{"formula": "Sr3Sn2Ge2 (strontium tin germanide)", "sg": "Immm, no. 71", "xc": "DFT (r2SCAN)", "EFG tensor eigenvalue V_zz for Sn [×10²¹ V/m²]": -19.0, "Sn quadrupolar asymmetry parameter η_Q": 0.17, "EFG tensor eigenvalue V_zz for Ge [×10²¹ V/m²]": -10.7, "Ge quadrupolar asymmetry parameter η_Q": 0.02, "absolute value of the nuclear quadrupole coupling constant of germanium [MHz]": 50.7, "maximum germanium nuclear quadrupole resonance (NQR) frequency [MHz]": 8.45}
{"formula": "Rh7B3", "sg": "P63mc", "xc": "DFT (r2SCAN)", "formation energy per atom [eV per atom]": -0.27}
{"formula": "Sc3Ru2Si4 (scandium ruthenium silicide)", "sg": "C2/m, no. 12", "xc": "DFT (r2SCAN)", "EFG tensor eigenvalue V_zz for Ru [×10²¹ V/m²]": 5.07, "Ru quadrupolar asymmetry parameter η_Q": 0.32, "absolute value of the nuclear quadrupole coupling constant of ruthenium [MHz]": 56.4, "maximum ruthenium nuclear quadrupole resonance (NQR) frequency [MHz]": 16.6}
{"formula": "Ca2Pd3Si2 (calcium palladium silicide)", "sg": "C2/m, no. 12", "xc": "DFT (r2SCAN)", "cell volume per atom [A^3/atom]": 19.1}